third transition state in the aqueous cleavage of the Si-C bond of SiF3-CH2CH2SiH3 (a cluster model of SiC or SiCO) by HF2⁻, 3 further explicit waters, etchant at 1 mol/L, associative path; at this point: Si-C breaks and H transfer
functional: ωB97M-V/SMD//B3LYP-D4
Si-C Wiberg bond order (bond to the leaving group): 0.38
intrinsic atomic orbital charge on the central Si: 1.96 e
intrinsic atomic orbital charge on the leaving C: -0.73 e

the reaction Si(CH3)3(OH)* → Si(CH3)3* + OH* on W(110)
functional: rev-vdW-DF2
remark: not checked against measurements
reaction energy (each species adsorbed separately): -0.64 eV

amorphous ternary oxide containing indium and gallium in a mole ratio of 1 to 1, O atom (bonded to 3 In and 1 Ga; 3.62 Å from the defect) at interstitial H (charge +1; as a hydroxyl; nearest metals In at 2.7 Å, In at 2.7 Å, In at 2.8 Å, Ga at 3.0 Å and Ga at 3.4 Å)
functional: LAK on r2SCAN geometries
remark: such values missed their lab check; a learned potential made the glass
quadrupole coupling C_Q of ¹⁷O: -2.50 MHz

PbZrO3 [Pbam], Ru on Zr's site
functional: r2SCAN with HSE06 band edges
remark: less sure for a partly filled d or f shell; the host's gap is unsure
transition level above valence band (-2/-4): 3.39 eV
transition level below conduction band (-2/-4): 0.46 eV